First-principles data

a-InGaZnO (In:Ga:Zn = 1:3:6), O atom (bonded to 2 Ga and 1 Zn; 2.92 Å from the defect) at an O vacancy (charge +2; the missing O was bonded to 1 Ga and 2 Zn; nearest metals Ga at 1.8 Å, Zn at 2.6 Å, Zn at 3.0 Å, Zn at 3.3 Å and Zn at 3.5 Å); DFT (r2SCAN) (remark: such values missed their lab check; a learned potential made the glass; includes a lasting rearrangement of the glass); C_Q (e²qQ/h) of ¹⁷O 4.30 MHz; quadrupole asymmetry parameter η 0.55